r²SCAN gives NaCa3Y4Ir16 (P-43m) a density ρ of 13.99 g/cc, an E_hull (compound itself excluded from the hull) of -1 meV per atom, an E_coh of 6.38 eV atom⁻¹ and an electronic density of states at the Fermi level N(EF) of 0.87 per eV per atom.
r2SCAN+U gives LiNbO3-type MnTiO3 a density ρ of 4.65 g/cc and an E_hull (compound itself excluded from the hull) of 37 meV per atom. As measured, it has a density of 4.68 g/cm³ (LiNbO3 structure (MnTiO3-II)).
GGA-PBEsol predicts that ThOs4As10P2 (C2/m) has a density ρ of 9.95 g/cc and an E_hull (compound itself excluded from the hull) of 16 meV per atom.
r2SCAN+U predicts that CuPd4O5 (Cccm) has a density ρ of 7.79 g/cc, an E_hull (compound itself excluded from the hull) of 2 meV per atom and an electronic density of states at the Fermi level N(EF) of 0.07 per eV per atom.
r²SCAN predicts that CdAlSiAs3 (P3_1) has a density ρ of 4.59 g/cc, an E_hull (compound itself excluded from the hull) of 30 meV per atom and an E_coh of 3.30 eV atom⁻¹.
r²SCAN gives ZnAlAsSe (P3m1) a density ρ of 4.48 g/cc, an E_hull (compound itself excluded from the hull) of 7 meV per atom and an E_coh of 3.35 eV atom⁻¹.
r²SCAN gives LiGeS (P-3m1) a density ρ of 3.06 g/cc, an E_hull (compound itself excluded from the hull) of 57 meV per atom and an E_coh of 3.66 eV atom⁻¹.
r2SCAN+rVV10 predicts that W4B4Se11S (P-3m1) has a density ρ of 7.46 g/cc, an E_hull (compound itself excluded from the hull) of 9 meV per atom and an E_coh of 5.06 eV atom⁻¹.
r²SCAN predicts that Tm3Os (Pnma) has a density ρ of 11.56 g/cc and an electronic density of states at the Fermi level N(EF) of 0.61 per eV per atom.
r²SCAN predicts that ZrO(O2) (P2_1/m) has a density ρ of 4.88 g/cc, an E_hull (compound itself excluded from the hull) of 209 meV per atom and an E_coh of 6.16 eV atom⁻¹.
r²SCAN gives Ba2HgTaO6 (Fm-3m) a density ρ of 8.33 g/cc, an E_hull (compound itself excluded from the hull) of 92 meV per atom, an E_coh of 5.41 eV atom⁻¹ and an electronic density of states at the Fermi level N(EF) of 0.30 per eV per atom.
r²SCAN gives Mg2TiVWN5 (P6_3mc) a density ρ of 7.01 g/cc, an E_hull (compound itself excluded from the hull) of 25 meV per atom, an E_coh of 5.77 eV atom⁻¹ and an electronic density of states at the Fermi level N(EF) of 0.17 per eV per atom.
r²SCAN gives VB4 (Pnnm) a density ρ of 4.00 g/cc, an E_hull (compound itself excluded from the hull) of 144 meV per atom, an E_coh of 6.21 eV atom⁻¹ and an electronic density of states at the Fermi level N(EF) of 0.31 per eV per atom.
r²SCAN predicts that Pt2Cu5Ge (Pbam) has a density ρ of 12.57 g/cc, an E_hull (compound itself excluded from the hull) of 15 meV per atom, an E_coh of 4.52 eV atom⁻¹ and an electronic density of states at the Fermi level N(EF) of 0.36 per eV per atom.
r2SCAN+rVV10 predicts that TmCuTe2 (P3m1) has a density ρ of 7.48 g/cc and an E_hull (compound itself excluded from the hull) of 32 meV per atom.
r²SCAN predicts that YNiAl2 (Cmcm) has a density ρ of 4.72 g/cc, an E_hull (compound itself excluded from the hull) of -41 meV per atom, an E_coh of 4.67 eV atom⁻¹ and an electronic density of states at the Fermi level N(EF) of 0.38 per eV per atom.